{"formula": "PrNd3", "sg": "I4/mmm", "case": "(001) surface", "xc": "r²SCAN", "surface formation energy [J m⁻²]": 0.84}
{"formula": "TiNiSi-type CoMnSi", "case": "(100) face", "xc": "r²SCAN", "surface formation energy [J m⁻²]": 2.22}
{"formula": "T2-Al2MgC2", "sg": "P-3m1, No. 164", "case": "(01-11) face", "xc": "r²SCAN", "surface formation energy [J m⁻²]": 1.60}
{"formula": "orthorhombic Nb2TaN5", "sg": "Cmcm, No. 63", "case": "(100) face", "xc": "r²SCAN", "surface formation energy [J m⁻²]": 1.30}
{"formula": "Mo3C2", "sg": "Fddd", "case": "(013) surface", "xc": "r²SCAN", "surface formation energy [J m⁻²]": 1.69}
{"formula": "monoclinic Na2MnFe2P3O12", "sg": "C2/c, No. 15", "case": "(110) face", "xc": "r2SCAN+U", "remark": "may be polar", "surface formation energy [J m⁻²]": 0.78}
{"formula": "tetragonal LiBe4H21B4", "sg": "P4/nmm, No. 129", "case": "(101) face", "xc": "r²SCAN", "surface formation energy [J m⁻²]": 0.04}
{"formula": "B8 MgTe", "case": "(20-21) face", "xc": "r2SCAN+rVV10", "remark": "perhaps lowered by a distortion", "surface formation energy [J m⁻²]": 0.13}